First-principles data

transition-state theory on rev-vdW-DF2//r2SCAN+rVV10 gives the etch step (*Si)(*SiH)2SiH + HF(g) → (*SiH)2SiHF + *SiH (HF breaking the Si-Si back bond) on hydrogen-terminated silicon (110) with one Si-H bond per top-layer atom (cell area 1.25 nm²) (remark: r2SCAN+rVV10 missed its lab check on barriers) a log10 of the rate of passage through the TS in s⁻¹ per free site from the gas-phase reactant at 1 Torr and 25 °C of -23.5, a log10 of the rate of passage through the TS in s⁻¹ per free site from the gas-phase reactant at 1 Torr and 250 °C of -12.0, a log10 of the rate of passage through the TS in s⁻¹ per free site from the gas-phase reactant at 1 Torr and 600 °C of -5.8 and a log₁₀ of the surface reaction rate constant k (s⁻¹) from the adsorbed state at 25 °C of -17.1.
RPBE predicts that hexagonal Si3N4 (space group P63/m) (β-Si3N4 structure, uniaxial tensile stress along [2-1-13]) (remark: the same calculation in r2SCAN missed its lab check) has an ideal tensile strength σ_ideal at the first Cauchy stress maximum of 42.7 GPa.
ωB97M-V/C-PCM//B3LYP-D4 predicts that the aqueous cleavage of the Si-Ge bond of Si(GeH3)(OH)2-GeH3 (a cluster model of SiGe) by water (helped by HF) (3 further explicit waters, etchant at 1 mol/L, direct path with no adduct) (remark: this method missed its lab check; the change with temperature is unreliable; ωB97M-V's barriers for Ge and SiGe are far above those from measured etch rates) has a log10 k (Eyring, per bond, k in s⁻¹, 80 °C, 1 M etchant) of -2.2.
rev-vdW-DF2 predicts that one ruthenium atom incorporated on the iridium sublattice of IrAl at 2.3 Å below the Al/Ir-terminated (110) face has a signed vertical distance of Ru above the clean slab's top atoms of -2.33 angstrom, a distance of Ru from the ideal lattice position of 0.01 angstrom, a distance from the ruthenium atom to its nearest aluminum neighbor of 2.52 angstrom, a distance from the ruthenium atom to its nearest iridium neighbor of 2.98 angstrom, a net Bader charge of Ru of -1.55 e and a maximum atomic displacement d_max in the host of 0.06 angstrom.
RPBE//rev-vdW-DF2 gives Si2H6 adsorbed on Si-terminated TaSi2(10-12) precovered with 6.5 I per nm² (1.53 nm² cell) (remark: the same calculation in rev-vdW-DF2 missed its lab check on clean surfaces; the surface itself rearranges; an adsorbed state may be short-lived; an adsorbate has partly split; it may split as it lands; the search may have missed a lower arrangement of the layer; it binds differently on the clean surface) a change in adsorption energy relative to the clean surface (positive = weaker binding) of 0.59 eV.
ωB97M-V//r2SCAN+rVV10 gives the reaction O-H* + HfCp(OMe)3 → O-Hf(C5H5)(OMe)2* + MeOH (HfCp(OMe)3 = (cyclopentadienyl)trimethoxohafnium) on methylated a-SiO2 representing SiOCH, with surface densities of 2.8 nm⁻² for Si-CH3 and 1.4 nm⁻² for OH (surface cell area 1.45 nm²) (remark: r2SCAN+rVV10 missed its lab check on barriers; one patch of a glass that a learned potential made; the slab may have a lower form) a barrier height measured from the adsorbed state of 0.41 eV and a transition-state energy relative to the separated reactants of -0.83 eV.
HSE predicts that O2 as a molecular interstitial in an amorphous oxide with cation composition Ga:Zn = 1:5 (void-adjacent site, q = 0 geometry: triplet O2, no metal bond on one O, d(O–Zn) = 2.46 Å for the other, EF = E_CBM, referenced to gas-phase O2) (remark: a learned potential made the glass; not checked against measurements, and a related check on crystals missed; without dispersion; one site in one model) has a formation energy in charge state 0 of 0.74 eV.
r2SCAN+rVV10//rev-vdW-DF2 predicts that the reaction SiHCl3* → SiHCl2* + Cl* on Si/Ti-terminated C54-TiSi2(131) (axes a < b < c) (remark: the same calculation in rev-vdW-DF2 missed its lab check) has a barrier height from the adsorbed reactant to the transition state of 0.22 eV and an Ea,app (from the gas-phase reactant) of -0.78 eV.
HSE gives In_Al in 2H-AlN (Δμi = 0 for all elements, relative to the elemental phases) (remark: not checked against measurements) a formation energy (EF = Eg/2) of 3.75 eV, a most stable charge state with the Fermi level at midgap of 0.00 e and a formation energy E_f of the defect with charge 0 for a Fermi level at the top of the valence band of 3.75 eV.
GGA-PBEsol predicts that a 2-atom Ni cluster on the bare (001) surface of tetragonal, β-Mo2N-type W2N (lowest-energy flat-lying configuration) (remark: the surface is metastable, as it has a lower form) has a d_min(Ni-Ni) in the cluster of 2.35 angstrom, a closest contact with a surface N atom of 1.81 angstrom, a Bader charge transfer from the cluster to the support (positive when the cluster loses electrons) of -0.46 e, a sum of the Hirshfeld spin moments of the cluster atoms of 0.0 Bohr magnetons and a cluster/support interaction energy with the isolated cluster kept at its adsorbed geometry (positive for attraction) of 7.21 eV.
LAK on r2SCAN geometries gives Ge (Fd-3m) with Al on 0.463% of the Ge sites (2.0×10²⁰ cm⁻³) (periodic array of neutral dopants, at the undoped r2SCAN lattice, no spin-orbit coupling, conduction band edge taken at L) (remark: not checked against measurements) a doped-to-undoped band velocity ratio at the Fermi surface, corrected for supercell band folding of 0.99, an unfolded spectral weight at the Fermi level of 97 %, an Al character of the band at the Fermi surface of 0.6 % and a site-projected band weight at the Fermi surface (replaced atom, before doping) of 0.5 %.
r2SCAN with HSE06 band edges predicts that Au_Hf in orthorhombic HfO2 (space group Pca21) (remark: such peaks were too low in GaN) has a luminescence band maximum for radiative capture of an electron by the defect with charge -1 of 1.94 eV.
r²SCAN gives an In atom (bonded to 5 O; 3.66 Å from the defect) at interstitial H (charge -1; as a hydroxyl; nearest metals Ga at 2.4 Å, Ga at 2.5 Å, In at 2.7 Å, In at 2.7 Å and Ga at 2.7 Å) in a-InGaO (In:Ga = 1:1) (remark: such values missed their lab check, which had only other elements; a learned potential made the glass; metals trap two of the electrons, and in HSE06 such forms are almost never as stable as charge +1; includes a lasting rearrangement of the glass) a ¹¹⁵In quadrupolar coupling constant C_Q of -76 MHz and an asymmetry parameter η of the electric field gradient tensor of 0.84.
harmonic transition-state theory on RPBE//rev-vdW-DF2 gives the reaction Mo(CH2CHCH2)Cp(CO)2* → Mo(CH2CHCH2)Cp(CO)* + CO* on Mo(110) precovered with 1.7 CH2CHCH2 per nm² (1.75 nm² cell) (remark: may be too fast, as any rise to the separated fragments isn't counted) a log₁₀ of the reaction probability per gas-surface collision at 300 °C, without blocking by the layer of 0.0.
optB88-vdW//rev-vdW-DF2 gives the reaction Ru(tmm)(CO)3(g) + 6 Al(CH3)3(g) → RuAl6(s) + CH3CCH(g) + 1/2 C2H2(g) + 3 CO(g) + 1/2 H2(g) + 18 CH3(g) (tmm: trimethylenemethane) (remark: this method missed its lab check, putting depositions too far uphill) an electronic energy of reaction of 35.08 eV, a reaction Gibbs energy at 200 °C with all gaseous species at partial pressures of 1 bar of 22.88 eV, a reaction Gibbs energy at 300 °C with all gaseous species at partial pressures of 1 bar of 20.72 eV and a reaction Gibbs energy at 400 °C with all gaseous species at partial pressures of 1 bar of 18.59 eV.
ωB97M-V//r2SCAN+rVV10 predicts that SiH3(NiPr2) adsorbed on bare monoclinic ZrO2(-111) (coverage 0.75 per nm², intact) (remark: not checked against measurements) has a ΔE_ads (negative means binding) of -1.35 eV.